First-principles data

* Cu2InGaSe2Te2 in C2, monoclinic: SG4 (remark: doubtful: the gap is so narrow that the bands may be crossed or inverted) calculated bandgap energy 0.03 eV
* MgPd2Ga in Fm-3m, cubic: HSE06 calculated bandgap energy 0.00 eV
* MgCd2Te3 in Cc, monoclinic: PBEsol calculated bandgap energy 1.21 eV
* Pd4AgSn in C2/m, monoclinic, (100) surface, t_film = 16.8 Å: r2SCAN calculated bandgap energy 0.00 eV
* thallium(I) fluoride (TlF), (010) thin film, ~9 Å thick, outermost Tl replaced by K: rVV10 calculated bandgap energy 3.32 eV
* FeIr2Ni8 in C2/m, monoclinic, (110) surface, t_film = 3.4 Å: r2SCAN calculated bandgap energy 0.00 eV
* SnCd2HgSe4 in I-4, tetragonal: CAM-B3LYP calculated bandgap energy 3.50 eV
* CsRbAu2O2 in Immm, orthorhombic: B3LYP calculated bandgap energy 3.02 eV
* TiNiSi2 in P4/nmm, (100) surface, 10.7 Å film: HSE06 calculated bandgap energy 0.00 eV
* Al6P2As3Sb in Pmm2, orthorhombic: PBEsol+D3(BJ) calculated bandgap energy 0.56 eV
* Ti5TaRu6 in Immm, (001) surface, 6.5 Å film: HISS calculated bandgap energy 0.00 eV
* Co2NiCu3 in P3m1, trigonal, (11-20) surface, t_film = 7.4 Å: SCAN+rVV10 calculated bandgap energy 0.00 eV
* IrNi4, (100) film, about 8 Å thick ({310} on the underlying cubic axes), with Pt for the outermost Ni: HISS calculated bandgap energy 0.00 eV
* Ta7Ge in Fmmm: BEEF-vdW calculated bandgap energy 0.00 eV
* Zr2CoGe in P21/m, monoclinic, (010) surface, t_film = 11.2 Å: PBEsol calculated bandgap energy 0.00 eV
* MgZn5Se4Te2 in P31m, trigonal, (10-10) surface, t_film = 12.4 Å: PBEsol calculated bandgap energy 1.92 eV
* MnCoPtAl in F-43m, cubic, (110) surface, t_film = 6.3 Å: PBEsol calculated bandgap energy 0.00 eV
* CaPdPtGe2 in I-4m2, tetragonal, (100) surface, t_film = 8.6 Å: r2SCAN calculated bandgap energy 0.00 eV
* Ni8Ga2Sb in C2/m, monoclinic: HSE06 calculated bandgap energy 0.00 eV
* Bi2SSeI2 in Pm, monoclinic: LDA calculated bandgap energy 1.26 eV
* ScTi2Co3 in P4/mmm, tetragonal, (110) surface, t_film = 8.4 Å: PBEsol+DMFT calculated bandgap energy 0.00 eV
* Y2PtSi in P21/m, monoclinic, (001) surface, t_film = 7.3 Å: r2SCAN calculated bandgap energy 0.00 eV
* Yb6O6SeS2 in P-31m, trigonal: HSE06 (remark: doubtful: two programs disagree under PBEsol; 4f levels left out) calculated bandgap energy 3.71 eV
* Mn16SiGe in C2/m, monoclinic: r2SCAN calculated bandgap energy 0.00 eV
* La3Co in Pnma, (100) surface, 6.9 Å film: HSE06 calculated bandgap energy 0.00 eV; vs lab value: bulk La3Co (D0_11, Pnma): band gap 0 eV (a metal, no gap)
* MoCoGe, (001) film, about 14 Å thick (on the ordered crystal's own axes), with Zr for the outermost Mo: r2SCAN calculated bandgap energy 0.00 eV
* Ni5Al, (010) film, about 11 Å thick ({110} on the underlying cubic axes), with Cu for the outermost Ni: r2SCAN calculated bandgap energy 0.00 eV
* K2MnH6 in Fm-3m, cubic, (110) surface, t_film = 8.6 Å: r2SCAN+rVV10 calculated bandgap energy 3.06 eV
* MnPtCu2 in I4/mmm, tetragonal, (100) surface, t_film = 5.5 Å: HSE06 calculated bandgap energy 0.00 eV
* BaIrPdO6 in P312, trigonal, (11-20) surface, t_film = 5.2 Å: PBEsol calculated bandgap energy 0.00 eV
* HfZrV2S8 in C2/m, monoclinic: HSE06+D3(BJ) (remark: doubtful: the cells may differ in a second way, such as a distortion that only some of them made, so their differences needn't come from the stated change) calculated bandgap energy 0.30 eV
* MgYRh in Pnma, orthorhombic: LDA calculated bandgap energy 0.00 eV